DFT results

[r²SCAN+rVV10] low quartz SiO₂(10-10) with 7.6 vicinal hydroxyls per nm², O atom (bonded to O and Si of the surface) of adsorbed atomic O, 0.76 nm⁻² coverage (remark: at best metastable, as a reacted form is lower; a bond of the surface opens): d(O_ads–O_surf) = 1.49 angstrom, O–Si bond length to the surface = 1.66 angstrom, height along the surface normal, measured from the adsorbate-free slab's topmost heavy atom = -1.2 angstrom
[r2SCAN meta-GGA] HfO₂ (space group Pca2₁), pair made of Hf-site Ti and interstitial O, C1-symmetric defect at the 3-fold O site, q = 0 (remark: the structure may be metastable in r2SCAN): oxygen–oxygen bond distance in the defect centre = 1.439 angstrom, net integrated spin magnetization = 0 μB
[r²SCAN+rVV10] (0001)-oriented α-Al₂O₃ with its surface hydroxylated to 15.3 bridging OH per nm², O atom (in C4H10AlO3; bonded to O and C; accepting an H bond from O) of the adsorbed product of the step O-AlEt2* + O3 → O-AlEt(CH2CH2-OOOH)* (earlier: AlEt3 monomer binds at O-H and loses Et as C2H6), 0.73 nm⁻² coverage (remark: the product may have lower forms): bond distance R(O–O) = 1.42 angstrom, bonded O–C distance = 1.47 angstrom, length of the hydrogen bond accepted from oxygen, measured between H and the acceptor = 1.83 angstrom, height along the surface normal, measured from the adsorbate-free slab's topmost heavy atom = 2.5 angstrom
[HSE06 at r²SCAN's lattice] cubic Y₂O₃, interstitial O, q = +1, point group C1: oxygen–oxygen bond distance in the defect centre = 1.311 angstrom